Simulation summary

| Crystal | Symmetry | Case | Functional | Remark | Result |
|---|---|---|---|---|---|
| initially bare Al(100), after adsorbing 12.6 Cl per nm² | - | reaction 1/2 Cl2(g) → Cl(surface), 1.27 nm² cell | r2SCAN+rVV10 | this method missed its lab check; a rebuilt layer, which a real surface needn't reach | mean energy of reaction for building up this coverage from zero -2.40 eV; avg. reaction energy, initial coverage 9.4 nm⁻², final coverage as stated -2.41 eV |
| the aqueous cleavage of the Ti-N bond of Ti(OH)3-NH2 (a cluster model of the oxidised surface of a nitride of Ti) by H3PO4 | - | 3 further explicit waters, etchant at 1 mol/L, a path on which the metal first binds the new group | ωB97M-V/C-PCM//B3LYP-D4 | this method missed its lab check; includes the metal's uptake of water; the metal may hold too few waters | Gibbs energy change ΔG for forming the prereaction complex from the separated reactants at 25 °C -23.0 kJ mol⁻¹; ΔG‡(TS1) vs. separated reactants (Ti–O formation, 25 °C) -21.1 kJ mol⁻¹; Gibbs free energy at 25 °C of intermediate Int1 (after the metal binds a new ligand other than water, before bond cleavage) referenced to the infinitely separated reactants -63.3 kJ mol⁻¹; Gibbs free energy of TS2 (Ti–O bond formation) relative to the separated reactants at 25 °C -23.4 kJ mol⁻¹; relative free energy of the bond-intact second intermediate bearing a new non-aqua ligand on the metal (25 °C, sum of isolated reactants set to zero) -64.1 kJ mol⁻¹; G(TS3, Ti-N breaking + H transfer) − G(separated reactants) at 25 °C -25.2 kJ mol⁻¹ |
| antiperovskite AlY3C | - | r2SCAN structure | GGA-PBEsol | its Fermi surface is small, so slight doping could change this greatly | mean Fermi velocity v_F 1.79 ×10⁵ m/s |
| additional sodium atom in the amorphous ZnSnO3 matrix | - | charge +1, Fermi level at mid-gap, mean over cells' lowest sites | DD-PBE0 on r2SCAN geometries | not checked against measurements; a learned potential made the glass | dissolution energy with respect to a free Na atom -3.98 eV |
| gaseous B(PH3)⁺ | - | singlet, cation of: (phosphine)boron | ωB97X-D3(BJ) | - | zero-point vibrational energy (ZPVE) 0.735 eV; minimum harmonic frequency ω_min 346 1/cm; largest harmonic wavenumber 2550 1/cm |
| gaseous MoF5(NH2)⁻ | - | doublet, anion of: amidopentafluoromolybdenum | ωB97X-D3(BJ) | - | zero-point vibrational energy (ZPVE) 0.992 eV |
| Si-terminated fluorite CoSi2(111) / 4 atomic planes of bcc Ta(110) / Si-terminated fluorite CoSi2(111) junction | - | listed from the bottom up, matched at 5:8:5 surface cells, strained by up to 1%, each crystal's close-packed rows turned from the last one's by 25° then 25°, the two leads aligned | RPBE | the same calculation in r2SCAN missed its lab check; an idealized interface | work of adhesion of the interface between Ta and the upper CoSi2 3.22 J/m2 |
| gas-phase reaction Mo(NtBu)2(StBu)2 → Mo(NtBu)2(SH)(StBu) + Me2C=CH2 | - | - | ωB97M-V | not checked against measurements | H_TS − H_reactants at 298 K, single step 208.6 kJ mol⁻¹; single-step Gibbs free energy barrier at 298 K and 1 bar 201 kJ mol⁻¹; single-step Gibbs free energy barrier at 500 K and 1 bar 197 kJ mol⁻¹; single-step Gibbs free energy barrier at 700 K and 1 bar 193 kJ mol⁻¹; single-step entropy of the transition state relative to the reactants at 298 K and 1 bar 24 J/(mol K) |
| cubic C | Fd-3m, cubic | Cu_C, charge -1, 2 unpaired electrons | r2SCAN + T-matrix | not checked against measurements; leaves out scattering by the defect's spin or reorientation; rough, as its spin state depends on the k-points | ν_res for phonon scattering 6.3 THz |
| AlHCl2_ads on cobalt (0001) | - | - | detailed balance with unit sticking on r2SCAN+rVV10//rev-vdW-DF2 | the same calculation in rev-vdW-DF2 missed its lab check on binding energies; a bond is so stretched that an adsorbate may be little more than its pieces; some starts fell apart, so it may be short-lived | log10 of the desorption rate constant in s⁻¹ at 200 °C -5.1; log10 of the desorption rate constant in s⁻¹ at 300 °C -1.4; log10 of the desorption rate constant in s⁻¹ at 400 °C 1.1 |
| cyclo[C(CC)CHCHC(CH)CHCH]* on Ru(0001) | - | - | rev-vdW-DF2 | this method missed its lab check | formation energy w.r.t. CH4(g) + H2(g) 8.54 eV |
| cubic ScAl3 | Pm-3m, cubic | self-supporting film (orientation (111), thickness 1.18 nm), 5 atomic layers, with 3.5 N atoms/nm² adsorbed in an ordered layer on the top face | r²SCAN | this method missed its lab check on elements' work functions | average work function of the top and bottom surfaces 4.58 eV |
| gas-phase reaction Lu(OiPr)3 → Lu(OH)(OiPr)2 + propene | - | - | transition-state theory on PBE0-D3(BJ) | not checked against measurements | lg(k∞/s⁻¹) at T = 200 °C -17.4; lg(k∞/s⁻¹) at T = 300 °C -12.2; lg(k∞/s⁻¹) at T = 400 °C -8.4 |
| one Rh atom on free-standing monolayer 1H-TaS2 with two S vacancies, one in each face and as close as they can be | - | where it lands, in a periodic sheet of 46 atoms | rev-vdW-DF2 | - | WF, atom side 5.82 eV |
| NO/Si(100)-(2×1) with OH and H on opposite ends of each dimer and every OH on the same side of the row | - | coverage 0.85 per nm², intact | r2SCAN+rVV10 | at best metastable, as a reacted form is lower in r2SCAN+rVV10 | adsorbate net charge from Bader analysis -0.01 e; vacuum-level change caused by the adsorbate 0.05 eV; magnitude of the net Hirshfeld spin moment on the adsorbate 0.94 μB |
| an isolated pair of neutral Sr and Ag atoms | - | lowest electronic state found, relative to the separate atoms | scalar-relativistic MP2 | not checked against measurements | two-body interaction energy at 1 Å separation 201.8 eV; two-body interaction energy at 1.1 Å separation 127.7 eV; two-body interaction energy at 1.2 Å separation 82.50 eV; two-body interaction energy at 1.3 Å separation 54.03 eV; two-body interaction energy at 1.4 Å separation 35.68 eV; two-body interaction energy at 1.5 Å separation 23.55 eV |